Computed values

crystal & space group & system & functional & surface energy [J/m²] \\
\hline
InSb & - & (311) surface plane & r2SCAN+rVV10 & 0.64 \\
Zr6PtBi2 & P-62m & (10-10) surface & r²SCAN & 1.42 \\
chalcopyrite LiGaTe2 & I-42d & (110) surface & r2SCAN+rVV10 & 0.44 \\
Ga$_7$PdBa$_2$ & P$\bar{4}$m2 & (102) surface plane & r²SCAN & 0.82 \\
InNaCl$_3$ & P2$_1$ & (101) surface plane & r²SCAN & 0.19 \\
Al$_2$Ca$_4$Si$_2$O$_{11}$ & C2 & (100) surface plane & r²SCAN & 1.44 \\
CuLuTe$_2$ & P3m1 & (10$\bar{1}$2) surface plane & r²SCAN & 0.34 \\
In$_5$Y$_3$O$_{12}$ & Ia$\bar{3}$d & (110) surface plane & r²SCAN & 1.65 \\
Ca$_3$LiTe$_4$ & Pm$\bar{3}$m & (100) surface plane & r2SCAN+rVV10 & 0.37 \\
Al$_2$ZnRh$_3$ & P4/mmm & (102) surface plane & r²SCAN & 2.35 \\
InTi$_5$Sb$_2$ & I4/mcm & (100) surface plane & r²SCAN & 1.68 \\
In3Si23 & Pm-3n & (100) surface & r²SCAN & 1.02 \\